Calculated properties

compound	system	method	remark	result
α-cristobalite SiO$_2$(101) surface with a single-silanol density of 4.9 nm⁻²	reaction Mg-O-H* + HfCl4 → Mg-O-HfCl3* + HCl (next cycle's ligand exchange; following O-H* + MgCp2 → O-Mg(C5H5)* + CpH and then O-Mg(C5H5)* + H2O → O-Mg(OH)* + CpH; the grafted Mg is bonded to two O and one OH of the surface), periodic surface cell, 1.63 nm²	HSE06-D3(BJ)//r2SCAN+rVV10	not checked against measurements; other bonds change too; the reference surface relaxed to a lower form	precursor-state adsorption energy before reaction (negative = bound) -2.30 eV; reaction energy from separated reactants to separated products -0.18 eV; reaction energy excluding product desorption (separated reactants to adsorbed products) -0.68 eV; E$_{des}$ of the gaseous product 0.50 eV
(2×1) phase of H-covered Si(001)	reaction SiH3(g) + H* → SiH4(g) (abstraction by a radical) at a surface Si atom, periodic surface cell, 2.36 nm²	r2SCAN+rVV10	not checked against measurements	precursor-state adsorption energy before reaction (negative = bound) -0.20 eV; reaction energy from separated reactants to separated products -0.49 eV; reaction energy excluding product desorption (separated reactants to adsorbed products) -0.71 eV; E$_{des}$ of the gaseous product 0.22 eV
hydroxylated m-HfO$_2$(001) with 7.6 bridging OH groups per nm²	reaction O-Hf(NEtMe)3* + H2O → O-Hf(NEtMe)2(OH)* + HNEtMe (co-reactant's ligand exchange; following O-H* + Hf(NEtMe)4 → O-Hf(NEtMe)3* + HNEtMe; the grafted Hf is bonded to two O and one OH of the surface), periodic surface cell, 1.06 nm²	HSE06-D3(BJ)//r2SCAN+rVV10	not checked against measurements	precursor-state adsorption energy before reaction (negative = bound) -0.90 eV; reaction energy from separated reactants to separated products -0.38 eV; reaction energy for the lowest-energy site found, between separated reactants and separated products -1.13 eV; reaction energy excluding product desorption (separated reactants to adsorbed products) -1.04 eV; E$_{des}$ of the gaseous product 0.66 eV
Ge(111), with one H on each top Ge atom	etch step (*Ge)SiHF2 + HCl(g) → *GeH + SiHClF2(g) (HCl breaking the last Si-Ge back bond), 1.25 nm² cell	RPBE//r2SCAN+rVV10	not checked against measurements	adsorption energy of the pre-reaction complex (negative if exothermic) 0.02 eV; reaction energy from separated reactants to separated products -0.85 eV; final-state energy relative to the separated reactants (products still adsorbed) -0.75 eV; desorption energy of the gas-phase product -0.10 eV
(0001) surface of β-Si$_3$N$_4$ with 6.0 NH$_2$ nm⁻² and 6.0 NH nm⁻²	etch step (*N)2(*NH)SiF + HF(g) → (*N)(*NH)SiF2 + *NH (HF breaking the Si-N back bond (to *N), with a neighbouring group of the surface as the proton's relay), 1.50 nm^2 surface supercell	r2SCAN+rVV10	not checked against measurements	adsorption energy of the unreacted molecule (negative = exothermic) -0.82 eV; reaction energy ΔE$_r$ from the isolated reactants to the product 0.01 eV; product energy relative to the isolated reactants, at the most favourable site found -0.34 eV
Si0.5Ge0.5(100)-(2×1), with one H on each dimer atom	etch step (*Ge)2(*GeH)Si(OH) + H2O(g) → (*Ge)(*GeH)Si(OH)2 + *GeH (H2O breaking the Si-Ge back bond), at the Si that starts bonded to O at 1.66, Ge at 2.39, Ge at 2.39 and Ge at 2.46 Å, whose 2.39 Å bond breaks, 1.22 nm² cell	HSE06-D3(BJ)//r2SCAN+rVV10	not checked against measurements; one random arrangement of the alloy	adsorption energy of the pre-reaction complex (negative if exothermic) -0.50 eV; energy of the product state with respect to the non-interacting reactants -0.20 eV; relative energy of the product at the best site found (separated reactants as zero) -0.25 eV